Task: estimate the DFT (r2SCAN) result for Li2Mn2GeO5 (Cm).
Answer: maximum magnetic moment on an individual atom 3.82 Bohr magnetons, net magnetization 0.00 T and energy by which FM order is favored over the best competing order -262 meV per magnetic atom